Crystal & System & Theory & Remark & Result \\
\hline
clean Ru(0001) & Cl atom (bonded to W, and to Ru of the surface; one of 2 alike) of intact adsorbed WCl5, coverage 0.99 per nm² & PBEsol ΔSCF on r2SCAN+rVV10 geometries & its lab check passed, but had no case like this; at best metastable, as a reacted form is lower & core-level Cl 2p3/2 binding energy (from the Fermi level, calibrated to one measured line) 198.95 eV \\
a-SiO$_2$ with OH coverage of 4.1 nm⁻² & Cl atom (in Cl2Hf; bonded to Hf; one of 2 alike) of the adsorbed product of the step O-H* + O-HfCl3* → (O)2HfCl2* + HCl (earlier: HfCl4 binds at O-H and loses Cl as HCl), coverage 0.69 per nm² & r2SCAN ΔSCF on r2SCAN+rVV10 geometries & its lab check passed, but had no case like this; one small patch, and a learned potential made the glass; the surface is metastable, as it has a lower form; the product may have lower forms & core-level Cl 2p3/2 binding energy (from the vacuum level of the adsorbate-free surface, calibrated to one measured line) 205.36 eV \\
clean Si(100)-p(2×2) surface with asymmetric dimers & Cl atom (bonded to Ga) of intact adsorbed GaCl3, coverage 0.85 per nm² & HSE06 ΔSCF on r2SCAN+rVV10 geometries & its lab check passed, but had no case like this; partly dissociated, with a bond stretched by over 18%; at best metastable, as a reacted form is lower & core-level Cl 2p3/2 binding energy (from the vacuum level of the adsorbate-free surface, calibrated to one measured line) 204.11 eV \\
hydroxylated m-HfO$_2$($\bar{1}$11) with terminal and bridging OH coverages of 2.3 and 2.3 nm⁻² & Cl atom (in C10H10ClHf; bonded to Hf, and to Hf of the surface) of the adsorbed product of the step O-H* + HfCp2Cl2 → O-Hf(C5H5)2Cl* + HCl, coverage 0.76 per nm² & r2SCAN ΔSCF on r2SCAN+rVV10 geometries & its lab check passed, but had no case like this; the product may have lower forms & core-level Cl 2p3/2 binding energy (from the vacuum level of the adsorbate-free surface, calibrated to one measured line) 204.12 eV \\
amorphous Al2O3 with 7.2 OH per nm² & Cl atom (bonded to Al; accepting an H bond from O; one of 3 alike) of intact adsorbed AlCl3, coverage 0.90 per nm² & PBEsol ΔSCF on r2SCAN+rVV10 geometries & its lab check passed, but had no case like this; one small patch, and a learned potential made the glass; the surface is metastable, as it has a lower form; a bond of the surface opens & core-level Cl 2p3/2 binding energy (from the vacuum level of the adsorbate-free surface, calibrated to one measured line) 204.22 eV \\
Ir(111)-(2×2) with 0.25 ML of O in fcc sites & Cl atom (in CH3Cl2Si; bonded to Si) of reacted SiMeCl3 (split into CH3Cl2Si (on Ir and O) and Cl (on Ir)), coverage 0.98 per nm² & RPBE ΔSCF on r2SCAN+rVV10 geometries & its lab check passed, but had no case like this; other products may be lower & core-level Cl 2p3/2 binding energy (from the Fermi level, calibrated to one measured line) 199.40 eV \\
0.5 ML O(3-fold hollow)/Mo(110)-(2×1) & Cl atom (bonded to Ti, and to 3 Mo of the surface) of intact adsorbed TiCl4, coverage 0.89 per nm² & r2SCAN ΔSCF on r2SCAN+rVV10 geometries & its lab check passed, but had no case like this; partly dissociated, with a bond stretched by over 18%; at best metastable, as a reacted form is lower & core-level Cl 2p3/2 binding energy (from the Fermi level, calibrated to one measured line) 199.07 eV \\